Formula, Space group, Case, Theory, Remark, Result
NbS4, P-1, -, r2SCAN+rVV10, -, net magnetic moment μ 0.00 μ_B/atom
Bi2Cu2O5, Pcc2, -, r2SCAN+rVV10, -, E_form -1.08 eV atom⁻¹
Al2RuO5, P-1, -, r2SCAN, the magnetic order is undecided, highest magnetic moment on any atom 1.21 μB; saturation magnetic polarisation Js 0.28 T; E(lowest non-FM order) − E(FM) -8 meV per magnetic atom
Hf9Zn7, Pm-3m, (110) surface, r2SCAN, -, surface energy σ 1.82 J m-2
Y2MnBBi, Cmcm, -, r2SCAN+rVV10, -, density 6.75 g/cc; ΔE vs. competing phases 92 meV per atom; cohesive energy (E_coh) 4.80 eV atom⁻¹; electronic density of states at the Fermi level N(EF) 0.64 per eV per atom
Cu2MoO6, P-1, -, r2SCAN, -, net magnetic moment μ 0.00 μ_B/atom
MnBe3, Pmm2, -, r2SCAN, -, highest magnetic moment on any atom 3.01 μB; saturation magnetic polarisation Js 0.00 T; magnitude of the spin polarization at the Fermi level 0.00 %; E(lowest non-FM order) − E(FM) -137 meV per magnetic atom
TlCuFe2Se2S2, I-4m2, -, HSE06, -, computed bandgap energy 1.35 eV
CaPt3O6, Cmmm, -, r2SCAN, -, G 73 GPa; elastic modulus 195 GPa
Fe5Ir2Ga, P4/mmm, -, r2SCAN, -, volume per atom 13.1 A^3/atom
ZrTaOs2, Pm-3m, -, r2SCAN, -, G 37 GPa; elastic modulus 107 GPa
Cm2Zr2O7, Fd-3m, -, r2SCAN, -, highest magnetic moment on any atom 6.37 μB; saturation magnetic polarisation Js 0.00 T; E(lowest non-FM order) − E(FM) -15 meV per magnetic atom
AgPtSe2, Fd-3m, -, r2SCAN+rVV10, -, E_form -0.19 eV atom⁻¹
ZnGa2SnO6, P6_3mc, no spin, r2SCAN, -, density 6.25 g/cc; cohesive energy (E_coh) 4.66 eV atom⁻¹
MgScCl4, P-3m1, -, r2SCAN+rVV10, -, density 2.66 g/cc; ΔE vs. competing phases 6 meV per atom; cohesive energy (E_coh) 4.11 eV atom⁻¹
Ti4GaB6, P-6m2, -, r2SCAN, -, net magnetic moment μ 0.00 μ_B/atom
Cr2IrO6, P4_2/mnm, -, r2SCAN, -, G 115 GPa; elastic modulus 301 GPa
CrNbVO6, P4_2nm, -, r2SCANh, -, energy gap at the r²SCANh level 1.71 eV; difference between the direct and fundamental band gaps (r2SCANh) 0.09 eV
YZrIrO6, Pc, -, r2SCAN, -, density 7.03 g/cc; ΔE vs. competing phases 74 meV per atom; cohesive energy (E_coh) 6.37 eV atom⁻¹
NiPd2O5, P-3, -, r2SCAN+U, -, E_form -0.71 eV atom⁻¹
Nb8Tc2O25, I-4, -, r2SCAN, -, density 4.64 g/cc; ΔE vs. competing phases 15 meV per atom; cohesive energy (E_coh) 6.46 eV atom⁻¹; electronic density of states at the Fermi level N(EF) 0.16 per eV per atom
BaCo2SnN2, Cmmm, -, r2SCAN, -, net magnetic moment μ 0.00 μ_B/atom
Mn2TaMoO6, R3, -, r2SCAN+U, -, net magnetic moment μ 0.70 μ_B/atom
AgCu2AsS4, Pmn2_1, (010) surface, r2SCAN+rVV10, -, IP 5.42 eV
MgAl3O, P21/m, -, r2SCAN, -, E_form -0.91 eV atom⁻¹
MgMnAl2O6, R-3, -, r2SCAN, -, bulk modulus B0 229 GPa
Ti3Mo13, Amm2, (101) surface, r2SCAN, -, surface energy σ 3.08 J m-2
Cu4ZnO3, C2, -, r2SCAN, the magnetic order is undecided, highest magnetic moment on any atom 0.60 μB; saturation magnetic polarisation Js 0.00 T; magnitude of the spin polarization at the Fermi level 0.00 %; E(lowest non-FM order) − E(FM) -40 meV per magnetic atom
Hf3V7MnAl, P3m1, -, r2SCAN, the magnetic order is undecided, highest magnetic moment on any atom 3.73 μB; saturation magnetic polarisation Js 0.14 T; magnitude of the spin polarization at the Fermi level 7 %; E(lowest non-FM order) − E(FM) 6 meV per magnetic atom
copper metasilicate, C2/c, -, r2SCAN+U, -, net magnetic moment μ 0.00 μ_B/atom
Mg2NiP2, Cmcm, -, r2SCAN+rVV10, -, volume per atom 16.5 A^3/atom
W2MnB4, Immm, -, r2SCAN, -, density 11.65 g/cc; ΔE vs. competing phases 106 meV per atom; cohesive energy (E_coh) 6.57 eV atom⁻¹; electronic density of states at the Fermi level N(EF) 0.32 per eV per atom